First-principles data

Q: What does PBEsol give for cubic Bi2CdS4 [Fd-3m]?
A: The magnetic moment is 0.0 μB per atom.